{"formula": "Ru₄Nb₄C₃N", "sg": "No. 107", "xc": "r2SCAN meta-GGA", "remark": "doubtful: the cell and its end members may not have kept one structure", "alloy formation enthalpy from the P4/nmm parent compounds NbRuN and NbRuC [meV/atom]": -0.881}